DFT results

DFT-HSE06 gives the Al_{Ge} defect (site 1 of 2) in tetragonal Y₈Ge₅Sn [I4̄] (20% Al doping) a mean density of states in a window of roughly ±0.4 eV centred on E_F of 0.387 states/eV per atom.